First-principles data

rMS-RPBEl run on MgTa2Sn intermetallic (P4/mmm) finished: E_f = 0.11 eV per atom
DFT (LDA) run on Cu2InGaSe3S (Cm) (remark: doubtful: it includes the strain energy of another functional's geometry) finished: E_f = -0.44 eV per atom
vdW-DF2 run on scandium orthoniobate (C2/c) (remark: doubtful: it includes the strain energy of another functional's geometry) finished: E_f = -3.35 eV per atom
rSCAN run on ordered Sr0.8Ca0.2S (I4/mmm) (remark: doubtful: it includes the strain energy of another functional's geometry) finished: E_f = -2.44 eV per atom
r²SCAN+SOC run on In3GaPAs3 (P3m1) finished: E_f = -0.38 eV per atom
r²SCAN+rVV10 run on cobalt nickel phosphide (CoNiP) (P4/nmm) finished: E_f = -0.50 eV per atom
hybrid DFT (HSE06) run on RuNiCuAl2 intermetallic (I4mm) (remark: doubtful: it includes the strain energy of another functional's geometry) finished: E_f = -0.58 eV per atom
PET-MAD-S 1.6 (machine-learned potential) run on Cs2SeF2Br4 (I4/mmm) finished: E_f = -1.59 eV per atom
vdW-DF-cx run on W2Re (Cmmm) (remark: doubtful: it includes the strain energy of another functional's geometry) finished: E_f = 0.06 eV per atom
DFT (r2SCAN) run on SrCu2Cd intermetallic (R-3m) finished: E_f = -0.10 eV per atom
SCAN run on calcium magnesium carbide (CaMgC4) (Cmmm) finished: E_f = 0.07 eV per atom
r²SCAN+rVV10 run on ordered Hf0.75Ti0.25N (Pmm2) finished: E_f = -2.00 eV per atom
DFT (r2SCAN) run on Ca4Au2AsP (P2/m) finished: E_f = -1.05 eV per atom
DFT (r2SCAN) run on MgHgSe2 (Cm) finished: E_f = -0.85 eV per atom
SevenNet-l3i5 (machine-learned potential) run on strontium ruthenium iridium sulfide (SrRuIrS6) (P312) finished: E_f = -0.54 eV per atom
WC run on Na2CaCl4 (Cmmm) finished: E_f = -2.11 eV per atom
PET-OMAD-S (machine-learned potential) run on CsLaSeTe (R3m) finished: E_f = -1.53 eV per atom
AM05 run on ordered Ge1.5Si1.5C (Cm) (remark: doubtful: it includes the strain energy of another functional's geometry) finished: E_f = 0.28 eV per atom
DFT (LDA) run on LaRh2Zn3 intermetallic (P6/mmm) (remark: doubtful: it includes the strain energy of another functional's geometry) finished: E_f = -0.49 eV per atom
OFR2 run on ordered InTe0.5Se0.5 (P4mm) finished: E_f = -0.42 eV per atom
hybrid DFT (HSE06) run on LaCo2SiGe (I4mm) finished: E_f = -0.50 eV per atom
MACE-MPA-0 (machine-learned potential) run on Zn6GeO8 (Fm-3m) finished: E_f = -1.53 eV per atom
PET-MAD-S 1.6 (machine-learned potential) run on lithium scandium telluride (LiScTe2) (R-3m) finished: E_f = -1.39 eV per atom
DFT (LDA) run on Tl2Ga2SSe3 (R3m) finished: E_f = -0.35 eV per atom
hybrid DFT (HSE06) run on Ba3MgAg2 (P4/mmm) finished: E_f = -0.16 eV per atom
RPA@r²SCAN run on Nb4CoIr3 intermetallic (I4/mmm) finished: E_f = -0.42 eV per atom
r²SCAN+D3(BJ) run on ordered In1.5Al0.5O3 (R-3) finished: E_f = -2.23 eV per atom
DFT (LDA) run on TaRuCu4 (F-43m) (remark: doubtful: it includes the strain energy of another functional's geometry) finished: E_f = -0.01 eV per atom
hybrid DFT (HSE06) run on Ir2CoAl3 intermetallic (P4/mmm) finished: E_f = -0.99 eV per atom
hybrid DFT (HSE06) run on W3TiRh2 (Fmm2) finished: E_f = -0.03 eV per atom
DFT (LDA) run on Al6GaP4As3 (R3m) (remark: doubtful: it includes the strain energy of another functional's geometry) finished: E_f = -0.54 eV per atom
DFT-PBEsol run on cadmium tin telluride (CdSn4Te5) (I4/mmm) finished: E_f = -0.28 eV per atom